Calculated properties

r²SCAN run on CN2Zr8 (No. 12) finished: volume = 18.0 A^3/atom
PBEsol run on Al2O5V (No. 63) finished: volume = 10.0 A^3/atom
HSEsol run on CSnTi3 (No. 221) finished: volume = 14.6 A^3/atom
r²SCAN run on BiGeLiTe3 (No. 156) finished: volume = 29.0 A^3/atom
PBEsol run on Co5Ga6 (No. 71) finished: volume = 12.2 A^3/atom
r2SCAN+D3(BJ) run on BaGaLiP2 (No. 12) finished: volume = 21.7 A^3/atom
PBEsol run on Ba2O8Sr4Ti (No. 139) finished: volume = 17.7 A^3/atom
r²SCAN run on CdS2Sn (No. 164) finished: volume = 22.8 A^3/atom
PBEsol run on Hf3O2Zn2Zr3 (No. 8) finished: volume = 16.2 A^3/atom
r²SCAN run on La2OsFeSi4 (Pm) finished: volume = 18.7 A^3/atom
SOGGA run on OS5W2 (No. 139) finished: volume = 22.5 A^3/atom
PBEsol run on CdHg3P8Si2Sn2 (No. 5) finished: volume = 23.1 A^3/atom
PBEsol run on Ge2NbSiTi3Zr2 (No. 38) finished: volume = 16.9 A^3/atom
MACE-MPA-0 (machine-learned potential) run on Cu2HfS2Se (No. 12) finished: volume = 20.4 A^3/atom
PET-OMat-S (machine-learned potential) run on Ge2La3Ni2 (No. 71) finished: volume = 23.8 A^3/atom
PBEsol run on Ag4Al3GaTe8 (No. 1) finished: volume = 28.9 A^3/atom